First-principles data

protonolysis reaction NbF<sub>5</sub> + HN(CH<sub>3</sub>)<sub>2</sub> → Nb(N(CH<sub>3</sub>)<sub>2</sub>)F<sub>4</sub> + HF in the gas phase by ωB97M-V//ωB97X-D3(BJ) → Eckart tunneling coefficient of the highest-lying transition state at 100 °C 1, Eckart tunneling coefficient of the highest-lying transition state at 200 °C 1, Eckart tunneling coefficient of the highest-lying transition state at 300 °C 1, Eckart tunneling coefficient of the highest-lying transition state at 400 °C 1